Simulation summary

rev-vdW-DF2//r2SCAN+rVV10 gives the reaction Hf(dmae)* + 3 F* → Hf vacancy + HfF3(dmae)(g) (dmae = 2-dimethylaminoethoxide) at a top Hf atom (originally bonded to 6 F; already out on the surface, 6.3 Å from its lattice site) on fluorinated monoclinic HfO2(-111), with 18.3 F per nm² (in a rebuilt form of the surface, 1.31 nm² cell) (remark: not checked against measurements; the surface has many rebuilt forms, and lower ones may exist; the surface is metastable, as it has a lower form) a desorption energy of the etch product of 2.24 eV.